Computed values

| compound | symmetry | theory | remark | calculated band gap [eV] |
|---|---|---|---|---|
| LiSn$_3$I$_8$ | No. 166 | r²SCAN+rVV10 | - | 0.00 |
| MnSnO$_4$ | No. 119 | HSE06 hybrid DFT | - | 0.90 |
| K$_3$Cu$_3$As$_2$ | No. 166 | HSE06 hybrid DFT | - | 2.05 |
| Ba$_3$CaU$_2$O$_9$ | No. 164 | r²SCAN+U | - | 2.65 |
| LaRh2Zn3 | P6/mmm | r2SCAN meta-GGA | - | 0.00 |
| RbKH$_2$ | No. 166 | HSE06 hybrid DFT | - | 4.13 |
| NaNpN$_2$ | No. 12 | r2SCAN meta-GGA | - | 1.26 |
| Ba2AgZn4Ga3 | P-4m2 | r2SCAN meta-GGA | - | 0.00 |
| KNbPdTe$_3$ | No. 11 | HSE06 hybrid DFT | - | 0.00 |
| Li3Mg2F7 | Cmc21 | r2SCAN meta-GGA | - | 8.57 |
| SrHfF$_6$ | No. 14 | HSE06 hybrid DFT | - | 9.48 |
| LiCuRuF$_6$ | No. 7 | HSE06 hybrid DFT | - | 2.17 |
| BaCa$_2$(AsO$_4$)$_2$ | No. 148 | GW (G0W0 from r²SCAN) | - | 7.06 |
| Nd$_4$PdO$_7$ | No. 2 | r2SCAN meta-GGA | 4f levels left out | 1.33 |
| MnPt5Sn | P4/mmm | r2SCAN meta-GGA | - | 0.00 |
| CuAuO$_2$ | No. 98 | HSE06 hybrid DFT | - | 0.59 |